First-principles data

formula  symmetry  method  mean spin polarisation of a current that phonons alone scatter [%]  largest spin polarisation along any direction of a current that phonons alone scatter [%]  size of the mean spin polarisation of a current that phonons alone scatter [%]  phonon-limited resistivity at 300 K along the best direction [μΩ cm]
Fe8Rh  #139  DFT (PBEsol)  41  43  41  9.23
WMn3B4  #6  DFT (PBEsol)  -39  52  39  24.01